## amorphous InGaZnO4 (cooled at 270 K/ps), O atom (neighbours Ga at 1.84 Å (which has 4 O), Zn at 2.02 Å (4 O), In at 2.03 Å (4 O); 3.01 Å from the defect) at an O vacancy (charge 0; the missing O was bonded to 1 In and 2 Zn; nearest metals Zn at 1.7 Å, Zn at 1.7 Å, In at 2.5 Å, Ga at 3.6 Å and Zn at 3.6 Å)
LAK on r2SCAN geometries results
remark: such values missed their lab check; a learned potential made the glass
¹⁷O quadrupolar coupling constant C_Q: 5.49 MHz
quadrupole asymmetry parameter η: 0.12